Simulation summary

Q: What does DFT (r2SCAN) give for B4CoTa3 [Pmmn, no. 59] (remark: the magnetic order is undecided)?
A: The net magnetic moment is 0.00 μB/atom.

Q: What does DFT (r2SCAN) give for SrNb2O5 [Amm2]?
A: The net magnetic moment is 0.00 μB/atom.

Task: estimate the r²SCAN+rVV10 result for IrO6Sn2 [Pbcn, no. 60].
Answer: net magnetic moment 0.00 μB/atom

Task: estimate the DFT (r2SCAN) result for Be2KO5Ta [R3m, no. 160].
Answer: net magnetic moment 0.00 μB/atom